Simulation summary

DFT-r2SCAN run on Nb5B6 in Cmmm finished: bulk modulus K = 280 GPa
DFT-r2SCAN run on WC-type ZrSe finished: bulk modulus K = 126 GPa
r2SCAN+U run on Gd2CuS2O14Te2 in P-1 finished: bulk modulus K = 56 GPa
DFT-r2SCAN run on TiZrCa2Ge2O10 in P-1 finished: bulk modulus K = 118 GPa
r2SCAN+rVV10 run on thiospinel Zr2CuS4 finished: bulk modulus K = 99 GPa
DFT-r2SCAN run on MgCoGa in P4122 finished: bulk modulus K = 102 GPa
DFT-r2SCAN run on Ni2SrGe in P6_3/mmc finished: bulk modulus K = 81 GPa
DFT-r2SCAN run on InNi5As in P4/mmm finished: bulk modulus K = 175 GPa